DFT results

formula & symmetry & case & theory & theoretical band gap [eV] \\
\hline
NiCu4Al5 & Cm & (010) surface, 6.1 Å film & r2SCAN & 0.0 \\
Ga$_3$AsSb$_2$(11$\bar{2}$0) surface & P3m1, trigonal & 8.5 Å film & PBEsol & 0.7 \\
Cd$_4$TeS$_3$ & P$\bar{4}$3m, cubic & - & RPBE+D3 & 0.9 \\
silver aluminum antimonide Ag$_6$AlSb & Pmm2, orthorhombic & - & PBEsol & 0.0 \\